Q: What does ωB97X-D3(BJ) give for gaseous Y(OH)(OEt)2⁻ (doublet, anion of: diethoxo(hydroxo)yttrium)?
A: The distance from the yttrium centre to a ligand oxygen atom is 2.068 angstrom, the smallest angle between two Y–O bonds at the same Y atom is 109 degrees and the largest ∠O–Y–O is 111 degrees.